Calculations on Sr2NF [R-3m] with r²SCAN yield a quadrupole coupling size (N) of 0.624 MHz, a highest NQR line (N) of 0.468 MHz, a field gradient Vzz (F) of -1.00 ×10²¹ V/m² and a field gradient's asymmetry (F) of 0.00. Calculations on Tl₂PbNb₂O₇ [C2/m] with r²SCAN+rVV10 yield a quadrupole coupling size (Nb) of 56.4 MHz and a highest NQR line (Nb) of 9.36 MHz. Calculations on C₁₄H₁₂ClNO₂S [P-1] with r²SCAN+rVV10 yield a quadrupole coupling size (S) of 39.1 MHz, a highest NQR line (S) of 21.4 MHz, a field gradient Vzz (Cl) of 34.5 ×10²¹ V/m², a field gradient's asymmetry (Cl) of 0.08, a quadrupole coupling size (Cl) of 68.1 MHz and a highest NQR line (Cl) of 34.1 MHz. Calculations on SrLa₂Ni [R3m] with r²SCAN yield a quadrupole coupling size (Ni) of 4.33 MHz and a highest NQR line (Ni) of 2.16 MHz.